{"formula": "Zn(iPr)2 adsorbed on bare Cu(111)", "case": "associative (non-dissociative) adsorption at 0.67 nm⁻²", "xc": "vdW-DF2", "remark": "the same calculation in r2SCAN+rVV10 missed its lab check; at best metastable, as a reacted form is lower in r2SCAN+rVV10", "adsorption energy (negative if bound) [eV]": -0.53}
{"formula": "NEt3 adsorbed on hydroxylated monoclinic ZrO2(-111), with 4.5 bridging OH per nm²", "case": "associative (non-dissociative) adsorption at 0.75 nm⁻²", "xc": "ωB97M-V//r2SCAN+rVV10", "remark": "not checked against measurements", "adsorption energy (negative if bound) [eV]": -1.10}
{"formula": "Ru(dmbd)(CO)3 adsorbed on Ru(0001) precovered with 5.0 O per nm²", "case": "1.59 nm² cell, dmbd: 2,3-dimethylbutadiene", "xc": "optB88-vdW//rev-vdW-DF2", "remark": "the same calculation in rev-vdW-DF2 missed its lab check on clean surfaces", "adsorption energy E_ads (negative = bound) [eV]": -2.76}
{"formula": "H2S(ads) on freestanding ML-MoSe2", "case": "associative (non-dissociative) adsorption at 0.66 nm⁻²", "xc": "ωB97M-V//r2SCAN+rVV10", "remark": "not checked against measurements", "adsorption energy (negative if bound) [eV]": -0.19}
{"formula": "Mg(EtCp)2 adsorbed on α-cristobalite SiO2(101) with 4.9 single silanols per nm²", "case": "associative (non-dissociative) adsorption at 0.61 nm⁻²", "xc": "RPBE-D3//r2SCAN+rVV10", "remark": "the same calculation in r2SCAN+rVV10 missed its lab check", "adsorption energy (negative if bound) [eV]": -0.78}
{"formula": "EtSH adsorbed on fluorinated bixbyite In2O3(111), with 3.4 bridging F per nm²", "case": "coverage 0.56 per nm², intact", "xc": "HSE06-D3//r2SCAN+rVV10", "remark": "not checked against measurements", "adsorption energy (negative if bound) [eV]": -1.25}
{"formula": "atomic Cl adsorbed on amorphous Si3N4 with 4.3 NH2 and 4.3 NH per nm²", "case": "at an adsorbate coverage of 0.86 per square nanometre", "xc": "RPBE-D3//r2SCAN+rVV10", "remark": "not checked against measurements; one small patch, and a learned potential made the glass; the surface is metastable, as it has a lower form; a bond of the surface opens", "adsorption energy (negative if bound) [eV]": -2.31, "adsorption energy per half Cl2 molecule consumed, free Cl2 as reference [eV]": -1.02}
{"formula": "Mo(C6H6)2/t-MoSi2(112) (Si-terminated)", "xc": "r2SCAN+rVV10//rev-vdW-DF2", "remark": "the same calculation in rev-vdW-DF2 missed its lab check", "adsorption energy E_ads (negative = bound) [eV]": -1.14, "formation energy relative to Mo(s), CH4(g) and H2(g) [eV]": 14.88}
{"formula": "adsorption of HCl on GaAs(100)-(2×2) with As–As dimers, each bonded to one H", "case": "associative (non-dissociative) adsorption at 0.78 nm⁻²", "xc": "r2SCAN+rVV10", "remark": "not checked against measurements", "adsorption energy (negative if bound) [eV]": -0.33}
{"formula": "adsorbed cyclo[CH2CH2CH2CHCH] on the Si-terminated IrSi(011) surface (axes b < a < c)", "xc": "r2SCAN+rVV10//rev-vdW-DF2", "remark": "the same calculation in rev-vdW-DF2 missed its lab check", "adsorption energy E_ads (negative = bound) [eV]": -1.45, "formation energy referenced to gas-phase CH4 and H2 [eV]": 3.97}
{"formula": "Si3H8 adsorbed on Si-terminated TaSi2(10-12) precovered with 9.2 Cl per nm²", "case": "surface cell area 1.53 nm²", "xc": "rev-vdW-DF2", "remark": "this method missed its lab check on clean surfaces; the surface itself rearranges; it may split as it lands; may include a further rebuilding of the surface; the layer is metastable", "adsorption energy E_ads (negative = bound) [eV]": -0.39}
{"formula": "HCl adsorbed on hydroxylated monoclinic HfO2(-111) with 2.3 × 10¹⁴ terminal and 2.3 × 10¹⁴ bridging OH per cm²", "case": "associative (non-dissociative) adsorption at 0.76 nm⁻²", "xc": "HSE06-D3//r2SCAN+rVV10", "remark": "not checked against measurements; at best metastable, as a reacted form is lower in r2SCAN+rVV10", "adsorption energy (negative if bound) [eV]": -0.60}